DFT results

DFT (PBE) run on HfZr2TiO8 (space group I-42m) finished: calculated band gap Eg = 3.41 eV
DFT (PBEsol) run on PtNi3Si4 (space group Pm), at 7.5 GPa finished: DOS within ~0.2 eV of EF = 0.278 states/eV per atom
MACE-MPA-0 (machine-learned potential) run on ZrSi2C2Sn (space group Imm2) finished: lowest q = 0 optical phonon frequency ν_opt (minus sign if imaginary) = 58.21 cm⁻¹
r2SCAN meta-GGA run on GaAlSb2 (space group Cm), +3% uniaxial strain along [010] finished: calculated lowest direct band-gap energy E_dir = 0.668 eV
PW91 run on BST50 (space group Cm), +4.5% biaxial strain in the (001) plane finished: calculated band gap Eg = 2.50 eV [lab value: Ba0.5Sr0.5TiO3 (alloy, Pm-3m): optical gap 3.2 eV (film, spin-coated at 8000 rpm on Si(100), annealed 850 C, reflectance Tauc plot)]
SevenNet-l3i5 (machine-learned potential) run on RbSnF3 (space group Pm-3m) finished: polycrystalline longitudinal sound velocity = 4.034 km s⁻¹, vt (polycrystal) = 2.034 km s⁻¹, elastic Debye temperature θD = 245.0 K
DFT (PBE) run on CoAg3 (space group P-6m2), +1% biaxial strain in the (0001) plane finished: a = 2.853 Å, lattice parameter c = 9.301 Å, volumetric mass density = 9.688 g cm⁻³, average nearest-neighbor distance = 2.769 Å, shortest Ag–X distance (X in the first shell) = 2.740 Å, longest Ag–neighbour distance in the first coordination sphere = 2.961 Å
DFT (PBE) run on ZrTiMo2Si4 (space group Pmm2), -1% uniaxial strain along [001] finished: volume per atom = 15.8 Å³/atom
r2SCAN meta-GGA run on WMoO6 (space group P4212) finished: calculated band gap Eg = 0.75 eV
HSE06 hybrid DFT run on YScGa2N4 (space group Cm) finished: calculated lowest direct band-gap energy E_dir = 2.396 eV
DFT (PBEsol) run on GeSiO4 (space group P21/c), +0.75% uniaxial strain along [001] finished: volume per atom = 8.6 Å³/atom
HSE06@PBE run on Ga4Se3S (space group P3m1) finished: calculated band gap Eg = 1.69 eV
HSE06 hybrid DFT run on YGa2N3 (space group P-3m1) finished: calculated lowest direct band-gap energy E_dir = 2.516 eV
HSE06 hybrid DFT run on Zr2Sn2Te3Se5, 2D form finished: calculated band gap Eg = 0.00 eV
DFT (PBEsol) run on InAlSb2 (space group P-4m2), -1.5% biaxial strain in the (001) plane (remark: without LO-TO splitting) finished: maximum zone-center phonon frequency (no LO-TO splitting) = 317 cm⁻¹
optB88-vdW run on HfPtSe3Te (space group P3m1) finished: volume per atom = 25.8 Å³/atom
HSE06@PBE run on Mg2Pb4S5Se (space group P3m1) finished: calculated lowest direct band-gap energy E_dir = 2.220 eV
rev-vdW-DF2 run on Li4Mg (space group C2/m), -1.5% biaxial strain in the (001) plane finished: calculated band gap Eg = 0.00 eV
DFT (PBEsol) run on NaBiRu2O6 (space group P4mm) (remark: doubtful) finished: magnetization M = 0.00 μB/atom
r2SCAN meta-GGA run on NiAs-type CoSb (space group P63/mmc) finished: volumetric mass density = 9.093 g cm⁻³, average nearest-neighbor distance = 2.567 Å, a = 3.845 Å, lattice parameter c = 5.155 Å, mean bond length between the Sb site and its 6 nearest neighbours = 2.567 Å [lab value: density 8.8 g/cm³ (hexagonal, 298 K), a = 3.866, c = 5.188 Å (NiAs type, 298 K)]
GFN1-xTB (tight binding) run on In2Ga3N5 (space group C2), -2% uniaxial strain along [010] finished: volume per atom = 14.3 Å³/atom
MEAM (force field) run on fct iron platinum, +1% biaxial strain in the (001) plane finished: strain energy per atom = 1.560 meV per atom, half-trace of the in-plane stress tensor (compression negative) = 1.810 GPa
DFT (PBE) run on In2AuSb3 (space group P-3m1) finished: volume per atom = 27.6 Å³/atom
HSE06@PBE run on cesium strontium bromide (space group Pnma) finished: calculated lowest direct band-gap energy E_dir = 5.643 eV
PET-OMat-S (machine-learned potential) run on triclinic nickel metavanadate, -2% uniaxial strain along [001] finished: strain energy per atom = 1.908 meV per atom, longitudinal stress in uniaxial tension (+) or compression (−) = -2.639 GPa
DFT-LDA run on Hf3ZrO8 (space group P-42m), -3% uniaxial strain along [001], other dimensions held finished: conduction-band effective mass = 0.75 m0
DFT-LDA run on GaAlP2 (space group P3m1), +3% uniaxial strain along [0001] finished: volume per atom = 20.3 Å³/atom
DFT (PBEsol) run on TaW3Se8 (space group Pmm2), +3% biaxial strain in the (010) plane (remark: doubtful) finished: DOS within ~0.4 eV of EF = 0.249 states/eV per atom
PET-OMat-S (machine-learned potential) run on Cd2ZnS2Se (space group I-4m2), +0.5% biaxial strain in the (001) plane finished: lowest q = 0 optical phonon frequency ν_opt (minus sign if imaginary) = 45.33 cm⁻¹
DFT (PBEsol) run on TiSiC2 (space group P63mc), +1.5% biaxial strain in the (0001) plane finished: lowest q = 0 optical phonon frequency ν_opt (minus sign if imaginary) = 88.45 cm⁻¹
DFT (PBE) run on NbSiC2 (space group P3m1), -0.8% biaxial strain in the (0001) plane finished: out-of-plane strain ε⊥ for the (0001) orientation = 0.519 %
r²SCAN+D3(BJ) run on orthorhombic Sb2Se3 (space group Pnma), +1% biaxial strain in the (100) plane finished: longest Se–neighbour distance in the first coordination sphere = 2.809 Å, out-of-plane strain ε⊥ for the (100) orientation = -0.923 %